Calculated properties

When wurtzite GaAs in P63mc (carriers: electrons, level: amset-hse06, length: 16, thickness: 5, oxide: 1, gates: 2, supply: 0.7, off: -8, states mass: 0.28) is calculated with a transistor's simulation (drift-diffusion, with an input set by hand) (remark: with a chosen input), the on-current of the n-type transistor is 1503 μA/μm, the subthreshold swing of the n-type transistor is 68 mV per decade and the drain-induced barrier lowering of the n-type transistor is 46 mV/V.

We ran DEVSIM, from AMSET on HSE06's bands on gallium antimonate (GaSbO$_{4}$) in P$\bar{4}$2$_{1}$m, tetragonal (carriers: electrons, level: amset-hse06, length: 16, thickness: 5, oxide: 1, gates: 2, supply: 0.7, off: -8) and found that its on-current of the n-type transistor is 1154 μA/μm.

When PbSn$_{2}$O$_{6}$ in P321, trigonal is calculated with DEVSIM, from AMSET on HSE06's bands, the on-current of the n-type transistor is 908 μA/μm.

We ran DEVSIM, from AMSET on HSE06's bands on ZnSb2O6 in P42/mnm (carriers: electrons, level: amset-hse06, length: 40, thickness: 5, oxide: 1.5, gates: 1, supply: 1, off: -10) and found that its on-current of the n-type transistor is 806 μA/μm.